Computed values

Mg3Ir2Ag (space group P4/mmm) | DFT-r2SCAN | shear modulus G: 61.3 GPa | Young's modulus: 157 GPa | Poisson's ratio σ: 0.28 | density: 9.97 g/cc | inverse volume compressibility: 116 GPa | universal elastic anisotropy index: 0.59
La2Mg2Ru (space group I4/mmm) | DFT-r2SCAN | imaginary dielectric function ε2 (interband only) at 3 eV: 11 | imaginary dielectric function ε2 (interband only) at 5 eV: 4.4
Ti6WRu5 (space group Immm) | DFT-r2SCAN | intraband plasma frequency: 4.94 eV | RMS Fermi velocity: 5.41 ×10⁵ m/s | ρλ: 11.9 ×10⁻¹⁶ Ω m² | ωp,min: 4.79 eV | ωp,max: 5.16 eV | ρλ product along the best axis: 11.2 ×10⁻¹⁶ Ω m²
MgRu2Al2 (space group P4/mbm), 99Ru Mössbauer resonance | DFT-r2SCAN | δ(Ru) relative to metallic Ru: -0.54 mm/s | signed quadrupole coupling constant (QCC) of Ru: -0.54 mm/s | principal EFG component Vzz at the Ru site: -6.92 ×10²¹ V/m² | electric field gradient asymmetry η at the ruthenium nucleus: 0.01
BaPt2Si4 (space group I4/mmm) | DFT-r2SCAN | Fermi-level DOS projected onto Ba 5d orbitals (per eV per Ba atom): 0.41 | Fermi-level DOS projected onto Pt 5d orbitals (per eV per Pt atom): 0.31 | Fermi-level DOS projected onto Si 3p orbitals (per eV per Si atom): 0.41
Sr3Ge5 (space group Cmcm) | DFT-r2SCAN | imaginary dielectric function ε2 (interband only) at 3 eV: 15 | imaginary dielectric function ε2 (interband only) at 5 eV: 7.3
KHg2Br5 (space group P2_1/m) | r²SCAN+rVV10 | per-atom electron population of the occupied K(3p) states: 6.0 | band center ε_3p − E_VBM of occupied K states: -12.56 eV | per-atom electron population of the occupied Hg(5d) states: 9.9 | band center ε_5d − E_VBM of occupied Hg states: -5.74 eV | per-atom electron population of the occupied Br(4p) states: 5.5 | band center ε_4p − E_VBM of occupied Br states: -1.50 eV
Pb3FeF9·H2O (space group P-1) | DFT-HSE06 | largest sphere-integrated Fe moment magnitude: 4.08 μB | largest sphere-integrated F moment magnitude: 0.11 μB
C5H4BaN2O5 (space group P-1) | r²SCAN+rVV10 | distance between the nearest oxygen and hydrogen atoms: 0.97 Å | distance between the nearest nitrogen and hydrogen atoms: 1.03 Å | distance between the nearest carbon and hydrogen atoms: 1.08 Å | distance between the nearest carbon and oxygen atoms: 1.25 Å | dNN(N–N): 1.33 Å | distance between the nearest carbon and nitrogen atoms: 1.35 Å
Rh2IrPt (space group P4/mmm) | DFT-r2SCAN | C11: 559 GPa | C12: 144 GPa | C13: 212 GPa | C33: 457 GPa | C44: 170 GPa | C66: 130 GPa
Ca2Ni3ZnP4 (space group P-4m2) | DFT-r2SCAN | avg. Bader charge (Ca): 1.40 e | avg. Bader charge (Ni): -0.06 e | avg. Bader charge (Zn): 0.51 e | avg. Bader charge (P): -0.79 e
Hf2Mn3Si (space group C2/m) | DFT-r2SCAN | dNN(Mn–Mn): 2.49 Å | distance between the nearest manganese and silicon atoms: 2.51 Å | distance between the nearest hafnium and silicon atoms: 2.91 Å